First-principles data

| crystal | symmetry | functional | mean distance from the Cr site to its first shell of neighbours [Å] |
|---|---|---|---|
| Cr6CSe2 | C2/m | PBEsol | 2.141 |
| Cr3MnO8 | Cm | r²SCAN | 1.872 |